HSE run on Mn2IrRh2PtAl2 (space group I-4) finished: DOS within ~0.4 eV of E_F = 0.139 states/eV per atom, spin polarisation in the vicinity of the Fermi level = 19.28 %, largest local magnetic moment (spin contribution) = 4.180 μB
HSE run on Al1 Ga1 P2 Se4 Te4 (space group P1, triclinic), +0.5% axial strain in the [100] direction finished: maximum distance from Se to its first-shell neighbors = 2.444 Å, average lateral strain = -0.125 %